DFT results

ωB97M-V/SMD//B3LYP-D4 gives the first intermediate in the aqueous cleavage of the Si-Si bond of SiF3-Si(SiH3)2GeH3 (a cluster model of SiGe) by OH⁻ (3 further explicit waters, etchant at 1 mol/L, associative path; at this point: adduct) a Si-Si Wiberg bond order (bond to the leaving group) of 0.83, an intrinsic atomic orbital charge on the central Si of 1.70 e, an intrinsic atomic orbital charge on the leaving Si of -0.24 e and a Si-O Wiberg bond order (new bond) of 0.71.
ωB97M-V/SMD//B3LYP-D4 predicts that the first transition state in the aqueous oxidation of the Si-Si bond of SiH(OSiH3)2-SiH3 (a cluster model of silicon's native oxide) by ClO⁻ (3 further explicit waters, etchant at 1 mol/L, multistep oxidation; at this point: Si-O forms) has a Si-Si Wiberg bond order (bond to the leaving group) of 0.93, an intrinsic atomic orbital charge on the central Si of 1.21 e, an intrinsic atomic orbital charge on the leaving Si of 0.32 e and a Si-O Wiberg bond order (forming bond) of 0.17.